We ran r²SCAN on Zr$_8$C$_5$ (zirconium carbide) in R$\bar{3}$m and found that its elongation of the crystal's equilibrium form is 1, its flatness of the equilibrium crystal habit is 1.097, its weighted surface energy of the Wulff shape is 1.92 J m⁻² and its energy of formation for a particle 5 nanometres in size is -0.559 eV atom⁻¹.